Within PBEsol, rhombohedral Ge7S3Se4 (space group R3m) (remark: without LO-TO splitting) is found to have a top optical phonon of 255 cm-1.
Within PBEsol, SrMnRhAs2 (space group F222) is found to have a lattice constant a of 5.643 Å, a lattice constant b of 5.646 Å, a lattice constant c of 11.92 Å, a density of 6.913 g/cm³ and a mean distance to the nearest neighbour of 2.581 Å.
Within PET-OMat-S (machine-learned potential), ZnO (space group P3m1) (+2.4% biaxial strain in the (0001) plane) is found to have a lowest optical phonon at the zone centre (negative if imaginary) of 60.22 cm⁻¹.
Within r²SCAN, trigonal Rh3Ag2Sb (space group P-3m1) (-2.4% isotropic strain within the (0001) plane) is found to have a density of states within about 0.2 eV of the Fermi level of 0.760 states/eV per atom, an energy relative to the unstrained cell of 19.71 meV/atom and a mean in-plane stress, positive in tension of -8.606 GPa.
monoclinic Sr2CaPbTe4 (space group P2/m) (uniaxially strained by +1.5% along [001], zero transverse strain) was studied in LDA, where its energy relative to the unstrained cell equals 1.732 meV/atom and its uniaxial stress, positive in tension equals 1.090 GPa.
tetragonal BaLiIn3 (space group I-4m2) was studied in PBEsol, where its theoretical band gap equals 0.00 eV.
hexagonal SrZnSi (space group P63/mmc) (at the lattice parameters of BaZnSi) was studied in PBEsol+U, where its density of states within about 0.2 eV of the Fermi level equals 0.334 states/eV per atom.
Within PBEsol+D3, SrAsH (space group R3m) is found to have an energy of formation of -0.89 eV/atom.